Ag3Pt2Sc3(10-10) surface (No. 189), 6.3 Å thick film by HSE06 (remark: doubtful: it includes the strain energy of another functional's geometry) => E_surf 1.77 J m-2
PdCo6Fe(11-20) surface (No. 156), 3.8 Å thick film by EAM (force field) => E_surf 2.11 J m-2
Sn4CdTe5(110) surface (No. 79), 13.9 Å thick film by PBEsol => E_surf 0.32 J m-2
SrYAu2Zn2 (P-3m1), (11-20) surface, 6.8 Å film by r²SCAN => E_surf 1.11 J m-2
AlInTe3(010) surface (No. 9), 6.4 Å thick film by r²SCAN+D3(BJ)-ATM => E_surf 0.41 J m-2
Cu5Pt2(001) surface (No. 15), 6.8 Å thick film by PET-OMat-S (machine-learned potential) => E_surf 1.86 J m-2
AuSc(110) surface (No. 221), 9.5 Å thick film by HSEsol (remark: doubtful: it includes the strain energy of another functional's geometry) => E_surf 1.35 J m-2
Ag4HfMg5(110) surface (No. 123), 4.5 Å thick film by PET-OMAD-S (machine-learned potential) => E_surf 1.01 J m-2
α-Zr2N2S(11-20) surface, 5.4 Å thick film by LDA (remark: doubtful: it includes the strain energy of another functional's geometry) => E_surf 1.94 J m-2
NiWTi2(110) surface (No. 123), 8.8 Å thick film by TM (remark: doubtful: it includes the strain energy of another functional's geometry) => E_surf 2.74 J m-2
Al3RhIr2Hf3(10-10) surface (No. 189), 18.6 Å thick film by r²SCAN => E_surf 2.38 J m-2
Zn5SrBa4(101) surface (No. 123), 11.6 Å thick film by MS1 (remark: doubtful: it includes the strain energy of another functional's geometry) => E_surf 0.60 J m-2
CuRhYLa(110) surface (No. 216), 12.3 Å thick film by HSE06 (remark: doubtful: it includes the strain energy of another functional's geometry) => E_surf 0.88 J m-2
Ga3Al2P2Sb3 (Cm), (010) surface, 4.1 Å film by PET-OMat-S (machine-learned potential) => E_surf 0.46 J m-2
Ni2Pt4CoFe(100) surface (No. 139), 7.6 Å thick film by EAM (force field) => E_surf 2.55 J m-2
ScPtGe (Pnma), (001) surface, 11.1 Å film by WC (remark: doubtful: it includes the strain energy of another functional's geometry) => E_surf 1.90 J m-2
WV2Si6(001) surface (No. 21), 19.1 Å thick film by optB86b-vdW (remark: doubtful: it includes the strain energy of another functional's geometry) => E_surf 2.40 J m-2
Sn2In3NiY3(10-10) surface (No. 189), 19.5 Å thick film by SevenNet-0 (machine-learned potential) => E_surf 0.75 J m-2
Au5InSb2(100) surface (No. 11), 9.7 Å thick film by HSE06 (remark: doubtful: it includes the strain energy of another functional's geometry) => E_surf 0.35 J m-2
CrPrO4(100) surface (No. 141), 7.2 Å thick film by r²SCAN (remark: doubtful: it includes the strain energy of another functional's geometry) => E_surf -0.01 J m-2
LaCaAsSe(11-20) surface (No. 160), 6.4 Å thick film by r²SCAN+SOC (remark: doubtful: it includes the strain energy of another functional's geometry) => E_surf 1.11 J m-2
GaInYLa(110) surface (No. 216), 7.9 Å thick film by PBEsol => E_surf 1.03 J m-2
ScBaP(101) surface (No. 129), 7.8 Å thick film by LDA (remark: doubtful: it includes the strain energy of another functional's geometry) => E_surf 1.07 J m-2
NbRb2O3F(100) surface (No. 107), 10.0 Å thick film by r²SCAN => E_surf 0.67 J m-2